Calculated properties

formula & space group & system & theory & DMFT-calculated electronic gap of the paramagnet [eV] & DMFT quasiparticle mass enhancement m*/mb & DMFT local moment m_loc on long timescales [Bohr magnetons] & equal-time local moment from DMFT [Bohr magnetons] \\
\hline
Pt4Si & Pbcm, orthorhombic & double counting: fixed, bands: r2scan, kelvin: 600 & r2SCAN+DMFT at 600 K with a fixed double counting, paramagnetic & 0.0 & 1.07 & 0.04 & 0.900 \\